MoN/Mo(111) by rev-vdW-DF2 => shortest bond from adsorbate Mo to surface Mo 2.49 Å, shortest N–Mo bond length between adsorbate and surface 2.00 Å, length of the Mo–N bond in the adsorbed state 1.91 Å